DFT (PBEsol) run on Au2Cu2PdZn2 (space group C2/m), In_Zn center, 1 in every 8 substituted finished: mean density of states in a window of roughly ±0.4 eV centred on E_F = 0.303 states/eV per atom
DFT (PBEsol) run on Mo2Nb(110) surface (space group I4/mmm), 11.2 Å thick film (remark: doubtful) finished: mean density of states in a window of roughly ±0.2 eV centred on E_F = 0.689 states/eV per atom
PET-OMat-S (machine-learned potential) run on CsFH (space group C2/m), Ba_Cs center, 1 in every 8 substituted finished: substitution energy E_sub = -1.67 eV
rVV10 run on CrGaSe3 (space group Cc), Pb_Cr center, 1 in every 6 substituted finished: calculated width of the largest electronic gap close to E_F = 0.336 eV, calculated gap between the highest occupied and lowest unoccupied levels = 0.191 eV
TM run on Co2ZnZr3 (space group P4/mmm), neutral N_i center, 24-atom cell, chemical potentials of the pure elements (remark: doubtful: it includes the strain energy of another functional's geometry) finished: defect formation energy = -2.87 eV
r2SCAN meta-GGA run on VNi, (110) film, about 9 Å thick ({100} on the underlying cubic axes), with Pt for the outermost Ni finished: work function φ = 4.79 eV
r2SCAN meta-GGA run on Pd5Au2Sb (space group I4/mmm), (100) surface, 6.1 Å film finished: γ_surf = 1.32 J m-2
r2SCAN meta-GGA run on AlCo6Ta (space group P-6m2) finished: lattice parameter a = 5.073 Å, lattice parameter c = 4.182 Å